First-principles data

Compound & Space group & System & Functional & Remark & Result \\
\hline
an isolated pair of neutral Ni and Cu atoms & - & lowest electronic state found, relative to the separate atoms & scalar-relativistic LDA & not checked against measurements & pair potential V(r) at r = 0.6 Å 651.4 eV; pair potential V(r) at r = 0.7 Å 378.2 eV; pair potential V(r) at r = 0.8 Å 227.1 eV; pair potential V(r) at r = 0.9 Å 135.5 eV; pair potential V(r) at r = 1 Å 79.98 eV; pair potential V(r) at r = 1.1 Å 47.05 eV \\
amorphous In-Ga-Zn oxide (In:Ga:Zn = 4:2:3) & - & In atom (bonded to 5 O; 3.26 Å from the defect) at an O vacancy holding two H (charge 0; as two H on metals; the missing O was bonded to 3 In; nearest metals In at 1.9 Å, In at 2.2 Å, In at 2.3 Å, Zn at 2.9 Å and Zn at 3.2 Å) & r²SCAN & not checked against measurements; a learned potential made the glass; with the core hole its sign may differ & initial-state In 1s core-level shift (CLS) from the mean In binding energy in the defect-free film 0.16 eV; In 1s BE shift (initial state only, same atom, defective minus pristine) -0.02 eV \\
gaseous Rh(allyl)3 & - & name: tris(allyl)rhodium & binary-encounter-Bethe (BEB) theory on Hartree-Fock orbitals with an ωB97M-V threshold & not checked against measurements; Hartree-Fock's electronic state may differ from DFT's & 8 eV total electron ionisation (EI) cross-section 0.0796 Å²; 10 eV total electron ionisation (EI) cross-section 0.801 Å²; 12 eV total electron ionisation (EI) cross-section 2.05 Å²; 15 eV total electron ionisation (EI) cross-section 4.69 Å²; 20 eV total electron ionisation (EI) cross-section 10.3 Å²; 30 eV total electron ionisation (EI) cross-section 18.8 Å² \\
organosilicate glass (SiCOH) with one methyl group to each Si (modelled as Si22C22O33H66) & - & reaction Si-O + H2 → Si-H + H-O of one molecule with one Si-O bond, at one 1.64 Å bond picked as typical, with the attacked Si bonded to 2 O and 2 C, and the leaving O to 2 Si at an angle of 149° to the bond & PBE0-D3(BJ) on r²SCAN+rVV10 geometries & the glass is a bond-switching model & computed Γ-point band gap of the cell before the molecule is introduced 7.66 eV; computed supercell band gap at Γ with the unreacted molecule nearby 7.73 eV; computed Γ-point band gap of the cell at the transition state 7.12 eV; computed Γ–Γ gap of the periodic cell in the product configuration 7.76 eV \\
hcp Os (20-25)[1-210] symmetric tilt grain boundary & - & - & RPBE & the same calculation in r2SCAN missed its lab check; a lower structure may exist; may depend on the cell's size & grain-boundary energy, γGB 1.789 J/m2 \\
F-terminated Si(001)-(2×1) & - & reaction H2(g) + F* → H* + HF(g) (exchange with a surface group; the two bonds swap partners) at a surface Si atom, in-plane supercell area 2.36 nm² & RPBE//r²SCAN+rVV10 & not checked against measurements & ΔE‡ (from the adsorbed state) 2.06 eV; ΔE‡ measured from the infinitely separated reactants 2.12 eV; reverse barrier height with respect to the products in their adsorbed state 1.37 eV; max(Ej − Ei) over all states i and later states j of the reaction path, including the desorbed state 2.12 eV \\
bare AlN(10-10) & - & C atom (in C2H5S; bonded to 2 H, C and S) of reacted EtSH (split into C2H5S (on Al) and H (on N)), coverage 1.08 per nm² & HSE06 ΔSCF on r²SCAN+rVV10 geometries & its lab check passed, but had no case like this; other products may be lower & C 1s BE (vs. E_vac of the adsorbate-free surface, one-point calibration to experiment) 289.86 eV \\
HfZrO4 & Pc, #7 & (Si_{Hf}–H_{i}) defect complex, polar orthorhombic phase, Hf and Zr in alternate (001) planes, charge +1, C1 symmetry, atom: the defect's H, with 1 O and 1 Zr as neighbours & r²SCAN & the structure may be metastable in r2SCAN & O–H–Zr bond angle 136 degrees; H···A distance (A = nearest acceptor faced by O–H, here O) 1.89 Å; D···A distance (O–H···O, nearest acceptor faced by the bond) 2.71 Å; angle at H between the donor O and the nearest acceptor (O) that the O-H group faces 140 degrees \\